DFT results

Crystal; System; Method; Remark; Electronic complexation energy (reactant complex minus separated reactants) [kJ/mol]; Electronic energy of the Si–F bond-forming first transition state with respect to the separated reactants [kJ/mol]; ΔE_elec of the intermediate (adduct) vs. separated reactants [kJ/mol]; Relative electronic energy of TS2 (Si–H scission with H transfer, separated reactants = 0) [kJ/mol]; Electronic energy of the product complex relative to the isolated reactants [kJ/mol]
the aqueous cleavage of the Si-H bond of SiH3-H by F⁻ with NH4⁺; 3 further explicit waters, etchant at 1 mol/L, its parts already together, associative path; ωB97M-V/SMD//B3LYP-D4; this method missed its lab check; -13.7; 12.8; 5.4; 52.8; -57.9